Task: estimate the TPSS result for ordered AlSb0.5As0.5 (P-4m2, no. 115).
Answer: highest Gamma-point phonon wavenumber of the calculated cell 365.6 cm⁻¹ and ΔH_mix relative to AlAs (F-43m) and AlSb (F-43m) 35.95 meV per atom

Task: estimate the DFT (LDA) result for fluorite-type strontium dichloride(110) (thickness t = 22.0 Å).
Answer: electron affinity (EA) 2.00 eV